With B2GP-PLYP-D3(BJ)//ωB97X-D3(BJ), we obtain for the gas-phase ion-pair formation e⁻ + AsH2(OiPr) → AsH2⁻ + OiPr⁺ (rearranged) + e⁻ (remark: not checked against measurements) a thermochemical threshold energy at 0 K of 7.36 eV.